| Formula | Symmetry | Theory | Result |
|---|---|---|---|
| C10H18N2O6 | P21 | r2SCAN+rVV10 | DOS effective mass md* of the conduction band 11 m_0; electron effective density of states (Nc) at room temperature 9.7e+20 cm^-3; gap to the next-higher conduction band 0.10 eV; effective mass (holes) 29 m_0; effective hole mass for density of states calculations 22 m_0; effective density of states for holes at room temperature 2.7e+21 cm^-3 |
| CrSeCl | P3m1 | r2SCAN+rVV10 | DOS effective mass md* of the conduction band 3.3 m_0; electron effective density of states (Nc) at room temperature 1.5e+20 cm^-3; E(next same-spin CB) − E(lowest CB) 0.25 eV; spin splitting between the conduction band edges 0.56 eV; effective mass (holes) 2.9 m_0; effective hole mass for density of states calculations 6.6 m_0 |